Simulation summary

When a Zn-on-In antisite (ZnIn) in Ga1 In1 O4 Zn1 (space group P2/m) (cation-ordered phase, lowest-total-energy configuration at each defect charge) is calculated with HSEsol (remark: not checked against measurements), the relaxation volume at charge -1, Fermi level at the top of the valence band is -4.8 Å^3, the relaxation volume ΔV_rel of the -1 charge state, Fermi energy at the conduction band edge is -8.4 Å^3, the dΔE_f/dε for (001) in-plane biaxial strain (positive in tension), q = -1, ε_F = 0 at the VBM is 38 meV/% and the formation energy strain slope, uniaxial tension ∥ [100], q = -1, E_F − E_VBM = 0 is 28 meV/%.